First-principles data

1. Hf4VC5, (001) film, about 11 Å thick ({100} on the underlying cubic axes), with B for the outermost C: rev-vdW-DF2 workfunction 5.0 eV